In2Ge3N4 (No. 12), spin polarisation off; r2SCAN; density 6.12 g/cm³; cohesive energy 4.02 eV/atom; states at Fermi level 0.139 per eV per atom
CrAlSc3N5 (No. 156); r2SCAN; density 4.36 g/cm³; energy above competing phases 143 meV/atom; cohesive energy 5.98 eV/atom
FeSeF7 (No. 166); r2SCAN+U+rVV10; computed band gap 4.28 eV
Ni3MoTi4 (No. 123); r2SCAN; magnetic moment 0.00 μB per atom
YInN2 (Cmcm); r2SCAN; density 6.53 g/cm³; energy above competing phases 91 meV/atom; cohesive energy 4.96 eV/atom
TaRh3Ge3 (P63/mmc); r2SCAN; formation energy -0.19 eV per atom
Ir3Cr2Ti (No. 13); r2SCAN; volume 14.1 Å³ per atom
Al10Ge2O19 (Cmc21); HSE06; computed band gap 4.16 eV